Simulation summary

[HSE06] Sr3RhN3 (space group #176): calculated band gap = 0.09 eV
[HSE06] NiAlTeO6 (space group P42nm): calculated band gap = 2.14 eV